Crystal & Space group & System & Method & Remark & Result \\
\hline
bare Ge(100), with buckled dimers (p(2×2)) & - & surface Ge atom (bonded to 3 Ge, and to Al of the adsorbate; 0.3 Å below the adsorbate-free surface's top heavy atom) beside reacted AlEt3 (split into C4H10Al (on Ge) and C2H5 (on Ge)), coverage 0.78 per nm² & r²SCAN on r²SCAN+rVV10 geometries & other products may be lower & net Bader charge of the germanium atom in the ground state -0.54 e; Q_Bader of Ge (final state, incl. core-hole charge) -0.76 e \\
cubic Y2O3 & - & pair made of Si substituting for Y and Ge substituting for Y, charge -2, on the Y site with 6 O at 2.25 to 2.33 Å, atom: Ge with 2 O at 1.95 to 1.97 Å and 1 Si at 2.58 Å, part of the defect & r²SCAN & - & net Bader charge on Ge in the ground state 0.88 e \\
β-Ga2O3 & C2/m & pair made of Zn substituting for Ga and Ge substituting for Ga, charge 0, on the Ga site with 4 O at 1.84 to 1.87 Å, atom: Ge with 4 O at 1.74 to 1.79 Å, part of the defect & r²SCAN & - & net Bader charge on Ge in the ground state 2.44 e \\